First-principles data

Co2NiPt [I4/mmm] (-3% (100) biaxial strain, out-of-plane dimension fixed) was studied in LDA (VWN), where its average DOS within approximately ±0.2 eV of the Fermi level equals 1.128 states/eV per atom, its Fermi-surface average of v_F equals 2.995 10⁵ m/s, its spin polarisation of the electronic states near the Fermi level equals -62.50 % and its largest local spin magnetic moment μ_spin equals 1.675 μ_B. tolovkite (IrSSb) was studied in DFT (PBEsol), where its lowest zone-center optical phonon frequency (negative if imaginary) equals 105.6 1/cm, its mean high-frequency relative permittivity equals 16.71, its long-wavelength index of refraction (isotropic average) equals 4.088 and its signed birefringence (n_ε − n_ω) equals 0.000. Within DFT (LDA), Li2SrGeS4 [I-42m] (remark: doubtful: it includes the strain energy of another functional's geometry) is found to have a formation energy from the elements of -1.4 eV/atom. Within DFT (r2SCAN), LaCu2SiAs [I4mm] is found to have an average DOS within approximately ±0.2 eV of the Fermi level of 0.258 states/eV per atom, an orientationally averaged unscreened plasma frequency of 3.033 eV, a Drude plasma frequency for light polarized in the basal plane of 3.289 eV, a ħω_p,c of 2.442 eV, a direction-averaged ρλ of 31.94 10⁻¹⁶ Ω m² and a ρλ perpendicular to the c-axis of 27.97 10⁻¹⁶ Ω m².